First-principles data

We ran HSE06 hybrid DFT on LaCuO3 (P4/mbm) and found that its computed E_g is 1.67 eV.
When monoclinic Cs2WCl4F2 (C2/m, #12) is calculated with r2SCAN+U+rVV10 shifted to the HSE06 gap, the computed E_onset − E_g is 1.71 eV, the direct-transition absorption onset at α = 10 × 10⁴ cm⁻¹ is 4.88 eV, the direct absorption coefficient at 589 nm is 0.00 per μm and the η_max of an ideal 0.5 μm thick solar cell (direct transitions only) is 1.7 %.
We ran r2SCAN meta-GGA on scheelite-type NaLaMo2O8 (I-4) and found that its C11 is 124 GPa, its C12 is 59.4 GPa, its C13 is 42.6 GPa, its C33 is 109 GPa, its C44 is 27.1 GPa and its C66 is 41.8 GPa.
When hexagonal K2TiF6 (P63mc, #186) is calculated with r2SCAN meta-GGA, the electron mass m* in the basal (ab) plane is 36 m0.